Simulation summary

Task: estimate the r²SCAN result for a C interstitial in Ge10 Sc11 (space group I4/mmm).
Answer: single-atom carbon binding energy in the host -0.18 eV, lattice volume expansion due to a single carbon interstitial 3.1 Å^3 and change in total magnetic moment of the cell on adding one C atom 0.00 Bohr magnetons

Task: estimate the r²SCAN result for interstitial C in zinc-blende CdS (space group F-43m).
Answer: single-atom carbon binding energy in the host -5.05 eV, lattice volume expansion due to a single carbon interstitial 15.9 Å^3 and change in total magnetic moment of the cell on adding one C atom 2 Bohr magnetons

Task: estimate the r²SCAN result for a C self-interstitial in Al1 C2 Ta3 (space group P63/mmc).
Answer: single-atom carbon binding energy in the host -1.28 eV, lattice volume expansion due to a single carbon interstitial 6.0 Å^3 and change in total magnetic moment of the cell on adding one C atom 0.00 Bohr magnetons

Q: What does r²SCAN give for a C interstitial in Co1 Fe6 Mn1 (space group R-3m)?
A: The single-atom carbon binding energy in the host is -0.51 eV, the lattice volume expansion due to a single carbon interstitial is 3.7 Å^3 and the change in total magnetic moment of the cell on adding one C atom is -1.82 Bohr magnetons.